zinc blende Si0.5Ge0.5, manganese on the silicon site, an ordered alloy, charge +1, spin 1, about Td symmetry, nucleus: Mn with 4 Ge at 2.51 Å, part of the defect and with the most spin by PBEsol on HSE06 geometries (remark: transition-metal guests' couplings missed their lab check; may be spin-contaminated; the orbital term is left out, and may be large) -> isotropic ⁵⁵Mn HFC a_iso -53.8 MHz, axial hyperfine constant b(⁵⁵Mn) (A∥ = A_iso + 2b) 0.00 MHz
rutile TiO2 (P42/mnm), Mn on Ti's site, charge 0, spin 3/2, about D2h symmetry, nucleus: Mn with 6 O at 1.90 to 1.93 Å, part of the defect and with the most spin by r2SCAN on HSE06 geometries (remark: transition-metal guests' couplings missed their lab check; the orbital term is left out, and may be large) -> isotropic ⁵⁵Mn HFC a_iso -112 MHz, axial hyperfine constant b(⁵⁵Mn) (A∥ = A_iso + 2b) 2.07 MHz
alpha-gallium nitride, manganese on the gallium site paired with germanium on the gallium site, charge 0, spin 5/2, about C1 symmetry, nucleus: Mn with 4 N at 2.06 to 2.11 Å, part of the defect and with the most spin by HSE06 (remark: transition-metal guests' couplings missed their lab check; the orbital term is left out, and may be large) -> isotropic ⁵⁵Mn HFC a_iso -107 MHz, axial hyperfine constant b(⁵⁵Mn) (A∥ = A_iso + 2b) -0.91 MHz